Computed values

[PET-MAD-S 1.6 (machine-learned potential)] Sr2MgSe3 (Immm) (remark: without LO-TO splitting): highest Γ-point phonon frequency = 214 cm^-1
[DFT-HSE06] MoN (P63/mmc), under uniaxial strain of -0.5% in the [0001] direction (remark: without LO-TO splitting): highest Γ-point phonon frequency = 643 cm^-1
[DFT-PBEsol] ordered Sr3Si0.5Ge0.5O (Imm2) (remark: without LO-TO splitting): highest Γ-point phonon frequency = 345 cm^-1
[BEEF-vdW] RuSn (P63/mmc) (remark: without LO-TO splitting): highest Γ-point phonon frequency = 183 cm^-1